Computed values

1. CoC₈O₄F₄·4H₂O (space group P1̄), (101) face, terminated by H (out of OH), with O (out of OH) and H beneath: r2SCAN+U+rVV10 outward relaxation of surface H atoms relative to the slab center -0.12 Å
2. BaTeO₄ (space group P2₁/c), (102̄) face, BaO-terminated, with O beneath: r²SCAN outward relaxation of surface Ba atoms relative to the slab center -0.32 Å, outward relaxation of surface O atoms relative to the slab center -0.05 Å
3. SrSiS₃ (space group C2/m), (100) face, Sr-terminated, with 2 S beneath: r²SCAN outward relaxation of surface Sr atoms relative to the slab center -1.18 Å
4. BiGdO₄ (space group C2/c), (010) face, terminated by 2 O, with Gd beneath: r²SCAN outward relaxation of surface O atoms relative to the slab center -0.04 Å
5. IrO₃ (space group R3̄c), (101̄1) face, terminated by half a plane of O, with O and Ir beneath: r²SCAN outward relaxation of surface O atoms relative to the slab center 0.65 Å
6. Pt₂Pd (space group I4/mmm), (103) face, Pt2Pd-terminated, with Pt2Pd beneath: r²SCAN outward relaxation of surface Pt atoms relative to the slab center -0.02 Å, outward relaxation of surface Pd atoms relative to the slab center 0.02 Å
7. BaSeO₃ (space group P2₁/m), (001) face, O-terminated, with Se beneath: r²SCAN outward relaxation of surface O atoms relative to the slab center -0.25 Å
8. rock-salt LaP, (111) face, terminated by half a plane of La, with P beneath: r2SCAN+rVV10 outward relaxation of surface La atoms relative to the slab center -0.35 Å
9. GaZr₄C₃ (space group P6₃/mmc), (101̄0) face, terminated by Ga (out of Zr₂GaC₂), with 2 Zr (out of Zr₄C₂), 2 C (out of Zr₂GaC₂), Zr₂Ga (out of Zr₂GaC₂), Zr₂C₂ (out of Zr₄C₂), Zr₂C₂ (out of Zr₂GaC₂) and Zr₂GaC₂ beneath: r²SCAN outward relaxation of surface Ga atoms relative to the slab center -0.61 Å
10. V₃InO₉ (space group C2/c), (100) face, terminated by half a plane of In, with O beneath: r²SCAN outward relaxation of surface In atoms relative to the slab center -1.24 Å
11. V4O9 (space group Pnma), (100) surface, ending in O over V, O and O: r²SCAN outward relaxation of surface O atoms relative to the slab center 0.31 Å
12. ScInB₂O₆ (space group R3̄), (101̄7) face, terminated by half a plane of InO₂, with BO beneath: r²SCAN outward relaxation of surface In atoms relative to the slab center -0.68 Å, outward relaxation of surface O atoms relative to the slab center -0.06 Å
13. PtRh₂Zr (space group P4/mmm), (111) face, PtRh2Zr-terminated, with PtRh2Zr beneath: r²SCAN outward relaxation of surface Zr atoms relative to the slab center -0.08 Å, outward relaxation of surface Rh atoms relative to the slab center -0.06 Å, outward relaxation of surface Pt atoms relative to the slab center -0.04 Å
14. orthorhombic TiGd₂O₅, (001) face, O-terminated, with Gd beneath: r²SCAN outward relaxation of surface O atoms relative to the slab center -0.10 Å
15. Pr₆N₃S₄Br (space group Pnma), (101) face, terminated by S (out of PrNS), with Pr, Pr, S, N, Pr₂NS₂, S, Pr, PrN (out of PrNS) and Pr beneath: r²SCAN outward relaxation of surface S atoms relative to the slab center -0.12 Å
16. NiIrF6 (space group P-31c), (10-10) surface, ending in NiF4 over Ir2F4: r²SCAN outward relaxation of surface F atoms relative to the slab center 0.03 Å, outward relaxation of surface Ni atoms relative to the slab center -0.28 Å
17. SrV2O6 (space group Pnma), (001) surface, ending in O over O and VO: r²SCAN outward relaxation of surface O atoms relative to the slab center -0.15 Å
18. Ti₂HfN₂ (space group Immm), (011) face, Ti-terminated, with N beneath: r²SCAN outward relaxation of surface Ti atoms relative to the slab center -0.11 Å
19. SrTiSi3O9 (space group P-6c2), (11-20) surface, ending in O over half a plane of Si2O6, Si and 2 O: r²SCAN outward relaxation of surface O atoms relative to the slab center 0.96 Å
20. Au₂BaSiTe₄ (space group I222), (010) face, terminated by 2 Te, with BaAu₂Si beneath: r2SCAN+rVV10 outward relaxation of surface Te atoms relative to the slab center 0.08 Å
21. Sn₃As₂Se₆ (space group P3̄), (0001) face, Sn-terminated, with 3 Se beneath: r2SCAN+rVV10 outward relaxation of surface Sn atoms relative to the slab center -0.51 Å
22. WY₂O₆ (space group P2/c), (100) face, terminated by half a plane of YO₂, with O beneath: r²SCAN outward relaxation of surface Y atoms relative to the slab center -0.41 Å, outward relaxation of surface O atoms relative to the slab center 0.05 Å
23. V2Te9 (space group C2/c), (110) surface, ending in 2 Te over V: r2SCAN+rVV10 outward relaxation of surface Te atoms relative to the slab center 0.11 Å
24. C12H10O2PbS2 (space group P21/c), (102) surface, ending in half a plane of H over half a plane of H, half a plane of HC, half a plane of C, half a plane of CS, half a plane of C, half a plane of C, half a plane of O, half a plane of PbH2C2, half a plane of O, half a plane of C, half a plane of C, half a plane of CS, half a plane of C, half a plane of HC, half a plane of H, half a plane of H and H: r2SCAN+rVV10 outward relaxation of surface H atoms relative to the slab center 0.20 Å
25. Ho2Al (space group Pnma), (101) surface, ending in Al over Ho and 2 Ho: r²SCAN outward relaxation of surface Al atoms relative to the slab center -0.46 Å
26. AlGaS₃ (space group Cc), (010) face, AlGaS3-terminated, with AlGaS3 beneath: r²SCAN outward relaxation of surface Ga atoms relative to the slab center -0.21 Å, outward relaxation of surface Al atoms relative to the slab center -0.30 Å
27. CuGdO₂ (space group R3̄m), (011̄5) face, terminated by half a plane of Cu, with GdO₂ beneath: r²SCAN outward relaxation of surface Cu atoms relative to the slab center -1.04 Å
28. Ta₂K₃AsS₁₁ (space group Cc), (010) face, terminated by half a plane of K, with S, half a plane of K and S beneath: r²SCAN outward relaxation of surface K atoms relative to the slab center -0.54 Å
29. Ta₂Bi₂SrO₉ (space group Cmc2₁), (100) face, O-terminated, with Bi beneath: r2SCAN+rVV10 outward relaxation of surface O atoms relative to the slab center -0.20 Å
30. Ti2(PO4)3 (space group R-3c), (01-12) surface, ending in O over PO2: r²SCAN outward relaxation of surface O atoms relative to the slab center -0.06 Å
31. Ga₂Ta (space group Cmcm), (110) face, Ga-terminated, with Ga and Ta beneath: r²SCAN outward relaxation of surface Ga atoms relative to the slab center -0.11 Å
32. Ga₂Ca₅Sb₆ (space group Pbam), (100) face, terminated by Ca (out of CaGa), with Ga (out of CaGa) and Sb beneath: r2SCAN+rVV10 outward relaxation of surface Ca atoms relative to the slab center -0.43 Å